First-principles data

Calculations on zb-Al₀.₈₃Sc₀.₁₇N:In with In on 8.33% of cation sites (cell and ions relaxed to zero stress, single Al₃₆Sc₈In₄N₄₈ SQS cell) with LDA (remark: the same calculation in HSE06 missed its lab check) yield a computed band-gap energy (counting any defect levels) of 3.00 eV.
Calculations on the etch step (*Si)2(*SiF)SiF + H2O(g) + H2O(g) → (*Si)2(*SiF)Si(OH) + HF(g) + H2O(g) (H2O replacing F, with a second H2O as the proton's relay) on Si(100)-(2×1), with one F on each dimer atom (1.18 nm² cell) with RPBE//r²SCAN+rVV10 (remark: r2SCAN+rVV10 missed its lab check on barriers; the saddle covers only part of the step) yield an E_act (adsorbed reactants → TS) of 0.44 eV, a saddle-point energy relative to the separated-reactant asymptote of 0.32 eV, a ΔE‡_rev (adsorbed products → TS) of 0.20 eV and an effective barrier (largest energy rise from an earlier to a later state along the pathway, including desorption) of 0.46 eV.
Calculations on the gas-phase reaction Rh(acac)3 + HF → RhF(acac)2 + Hacac (acac: acetylacetonato) with PBE0-D3(BJ) (remark: not checked against measurements) yield a ΔH_rxn at 298 K of 150.2 kJ mol⁻¹ and a reaction entropy ΔSr (298 K, 1 bar) of 87 J/(mol K).
With PBE0-D3(BJ)//ωB97X-D3(BJ), we obtain for the gas-phase dissociative electron attachment e⁻ + YCl3(NHMe2) → YCl3⁻ + HNMe2 (remark: not checked against measurements) a thermodynamic energy threshold E_thr at 0 K of 0.13 eV.
With r²SCAN+rVV10, we obtain for a t-HfO₂ (101) slab in vacuum (P42/nmc, 5 cation layers) (Miller indices referred to a 3.6 × 3.6 × 5.2 Å cell, 1 H₂O adsorbed per 45 Å² surface cell on each side) (remark: this method missed its lab check) a surface energy (mean of both faces, relative to the crystal and free H2O at 0 K) of 0.88 J m-2 and an integral adsorption energy per H₂O, starting from the uncovered film (negative for exothermic uptake) of -1.881 eV.
Calculations on the gas-phase dissociative electron attachment e⁻ + ZnEt(SH) → ZnEt + SH⁻ with PBE0-D3(BJ)//ωB97X-D3(BJ) (remark: not checked against measurements) yield a thermodynamic energy threshold E_thr at 0 K of 1.40 eV.
With r2SCAN, we obtain for interstitial H in amorphous In2O3 (charge -1, with H bonded to In at 1.73 Å, In at 2.00 Å, and 2.32 Å from the nearest O) (remark: a learned potential made the glass; this method's wavenumbers just missed their lab check) a highest harmonic vibrational frequency of H of 1869 cm⁻¹ and a net atomic charge of H from Bader analysis of -0.41 e.
With r²SCAN+rVV10, we obtain for the reaction Mo(cht)(CO)3 → Mo(cht)(CO)2* + CO (Mo(cht)(CO)3 = tricarbonyl(cycloheptatriene)molybdenum) at a full inhibitor layer of butanal (bound by butanal → C4H8O*; 0.9 per nm²) on amorphous Si3N4 with 4.3 NH2 and 4.3 NH per nm² (1.16 nm² cell) (remark: an unconfirmed saddle; one patch of a glass that a learned potential made; the slab has a lower form) a TS bond length of the reacting Mo–N pair of 2.45 Å and a TS bond length of the reacting Mo–C pair of 2.46 Å.